First-principles data

When LiHfZr2 (Pmm2) is calculated with DFT (PBEsol), the longest Li bond length in the first coordination shell is 3.213 Å.